compound  space group  system  method  computed energy band gap [eV]
Hf3ZrO8  P-42m, #111  -  AM05  4.38
Pb3HfZr2O9  Cmmm, #65  -  DFT (PBEsol)  2.38
InGa3N2As2  Pm, #6  +0.5% uniaxial strain along [010]  WC  0.00
InGa5N6  Cm, #8  -2% biaxial strain in the (001) plane  HSE06@PBE  2.31